Crystal; Space group; System; experimental value; Method; Result
HgZnS2; P63mc; -; -; PET-MAD-S 1.6 (machine-learned potential); "shear modulus (Hill average) 20.28 GPa; Young's modulus (Hill average) 54.92 GPa; elastic constant C11 85.78 GPa; elastic constant C12 48.85 GPa; elastic constant C13 46.13 GPa; elastic constant C33 115.6 GPa"
BaMgTi2O6; Pmm2; -; -; MACE-MPA-0+D3(BJ) (machine-learned potential); bulk modulus 60 GPa
TiTaAlC; P-3m1; P-3m1 order with 0% unlike pairs; -; PBE; volume 14.2 Å³/atom
potassium niobate; Amm2; +1% uniaxial strain along [100]; unstrained KNbO3 (Amm2): electronic permittivity = 4.5 (single crystal, at 1060 nm, square of refractive index at 1.06 um); PBE; "lowest optical phonon at the zone centre (negative if imaginary) -151.6 cm⁻¹; mean electronic relative permittivity 5.252"
MgZnO2; Pmn21; +3% uniaxial strain along [001], other dimensions held; -; rigid-ion Morse (force field); "energy relative to the unstrained cell 4.981 meV/atom; uniaxial stress, positive in tension 4.556 GPa"
GaAl2PAs2; P3m1; -0.5% uniaxial strain along [0001]; -; PBEsol; volume 21.9 Å³/atom
AgGaSeTe; Cc; -1.2% biaxial strain in the (001) plane; -; PBEsol; "longest distance from Se to its first shell of neighbours 2.595 Å; strain normal to the (001) plane 1.675 %"
TiTaWAl9; Fmm2; -; -; PBE; volume 15.6 Å³/atom